First-principles data

formula  symmetry  system  theory  remark  result
CoAu2Pd  P4/mmm  -  vdW-DF  -  net magnetization 0.5 μB per atom
Ti2Al3Ir3  R-3m  -  DFT-HSE06  -  computed bandgap 0.0 eV
Sr3NiSb2O9  No. 164  -  r²SCAN-L  -  computed bandgap 0.6 eV
C14H14N4O6  No. 2  P = 2 GPa  MS0  -  computed bandgap 2.5 eV
RuRh8  No. 139  -  GFN1-xTB (tight binding)  -  volume 14 Å³/atom
NaAlW2O8  No. 164  at the lattice parameters of InAlW2O8  rSCAN  -  computed bandgap 5.1 eV
MoSi2-type Cr2Al  -  +1.5% [001] uniaxial strain  DFT-HSE06  -  D(E) averaged from about 0.2 eV below to about 0.2 eV above EF 0.450 states/eV per atom; average Fermi velocity 5.068 10⁵ m/s
In5Ga3Te8  No. 156  -  r²SCAN+D3(BJ)  -  hole effective mass mh* harmonically averaged over directions 0.230 mₑ
V2Cr2C3  C2/m  +1% biaxial strain in the (001) plane  DFT-r2SCAN  -  longest C bond length in the first coordination shell 2.078 Å; lattice strain perpendicular to the (001) planes -0.506 %
Sn2GePb  No. 122  -  DFT-PBEsol  -  volume 33 Å³/atom
CdHfSiO5  No. 15  -  DFT-PBEsol  -  volume 13 Å³/atom
PF3  No. 173  -  r²SCAN+D3(BJ)  doubtful  hole effective mass mh* harmonically averaged over directions 7.248 mₑ
HgCuBrI  No. 156  -  DFT-r2SCAN  without LO-TO splitting  highest Γ-point phonon frequency 188 cm-1
MgCd2Sc6Ga3  No. 12  -  MACE-MPA-0 (machine-learned potential)  -  G_Hill 31.50 GPa; polycrystalline Young's modulus (Hill) 80.42 GPa; Poisson's ratio (Voigt–Reuss–Hill average) 0.276; polycrystalline longitudinal sound velocity 4.567 km/s; transverse wave speed cT in a polycrystalline solid 2.538 km/s; θD from elastic constants 307.0 K
Lu9Al3O2  No. 164  -  DFT-r2SCAN  -  computed bandgap 0.0 eV
Pb4SnS3Se2  No. 139  +1% [110] uniaxial strain  DFT-HSE06  -  volume 28 Å³/atom
SrAuO2  No. 12  -0.5% [010] uniaxial strain  DFT-HSE06  -  a-axis lattice constant 7.096 Å; unit-cell parameter b 9.822 Å; unit-cell parameter c 3.642 Å; density 8.285 g/cm3; mean nearest-neighbor separation 2.157 Å; shortest Sr nearest-neighbour distance 2.579 Å
C8H20AsLiO4  No. 15  P = 6 GPa  LDA+SOC  -  highest spin moment of any atom 0.691 μB; maximum absolute local orbital moment 0.016 μB
Hf3Zr2Se7Te3  No. 156  -  SCAN+rVV10  -  D(E) averaged from about 0.4 eV below to about 0.4 eV above EF 0.197 states/eV per atom
URhGa5  No. 123  +0.8% [100] uniaxial strain  DFT-HSE06  -  volume 18 Å³/atom
Ti5WV4  No. 123  P = 4 GPa  MACE-MPA-0 (machine-learned potential)  -  compression modulus 134 GPa
Cd3HgS4  No. 160  -  AM05  -  volume 25 Å³/atom
In5BP6  No. 12  -  DFT-r2SCAN  -  ΔHf 0.1 eV atom⁻¹
MgP4O8  No. 2  -  MACE-MPA-0 (machine-learned potential)  -  G_Hill 17.86 GPa; polycrystalline Young's modulus (Hill) 43.66 GPa; Poisson's ratio (Voigt–Reuss–Hill average) 0.223; polycrystalline longitudinal sound velocity 4.560 km/s; transverse wave speed cT in a polycrystalline solid 2.724 km/s; θD from elastic constants 366.7 K